Calculated properties

Calculations on GaIn2AgBa [I4mm] with r2SCAN yield a plasma frequency ω_p of 5.19 eV, a Fermi-surface rms average of v_F of 8.55 ×10⁵ m/s, a λ × ρ_0 of 16.0 ×10⁻¹⁶ Ω m², a lowest Drude plasma frequency of 4.57 eV, a maximum Drude plasma frequency of 5.48 eV and a resistivity scaling figure of merit ρλ for the best axis of 14.2 ×10⁻¹⁶ Ω m². Calculations on La2CuSnSe5 [Cmc21] with r2SCAN+rVV10 yield an electric field gradient (EFG) V_zz at copper nuclei of 5.12 ×10²¹ V/m², an EFG asymmetry (Cu) of 0.45, a Cu NQCC (absolute value) of 27.3 MHz, a highest Cu NQR frequency of 14.1 MHz, an electric field gradient (EFG) V_zz at tin nuclei of -1.81 ×10²¹ V/m² and an EFG asymmetry (Sn) of 0.46. With r2SCAN+U, we obtain for CrSrP2O7 [P2_1/c] a number of 3d electrons per chromium atom in filled states of 4.4, a centre of gravity of the occupied Cr 3d states with respect to the top of the valence band of -1.42 eV, a number of 3p electrons per phosphorus atom in filled states of 1.0, a centre of gravity of the occupied P 3p states with respect to the top of the valence band of -7.29 eV, a number of 2p electrons per oxygen atom in filled states of 4.9 and a centre of gravity of the occupied O 2p states with respect to the top of the valence band of -5.09 eV. Calculations on Co3SnP4O16 [Pm] with r2SCAN+U yield a Pugh's ratio B/G of 1.21, a longitudinal elastic wave velocity (v_l) of 5.62 km/s, a transverse elastic wave velocity v_t of 3.53 km/s, a mean sound speed of 3.88 km/s, a Debye temperature T_D of 513 K and a κ_min of 1.4 W m-1 K-1. Calculations on Ag3ReBr7 [Cm] with r2SCAN+rVV10 yield an energy separation to the next valence band of the same spin of 0.09 eV. Calculations on In3Ag2Hf3 [Immm] with r2SCAN yield a DOS(E_F) of 0.40 per eV per atom. With r2SCAN, we obtain for Pt12FeMn3 [P4/mmm] a magnetization M of 1.17 μB/atom. With r2SCAN, we obtain for Sr6YAl(BO3)6 [R-3] an electron eff. mass (ab plane) of 0.54 m_e and a m_e*[001] of 0.53 m_e.